Computed values

1. NaLi₂AcBi₂ (P-3m1, No. 164): DFT-HSE06 energy of formation -0.86 eV/atom
2. magnesium iron hexahydride (Fm-3m, No. 225), sheared by +6.75% between the [110] and [001] axes: GW (G₀W₀@PBE) calculated band gap 2.93 eV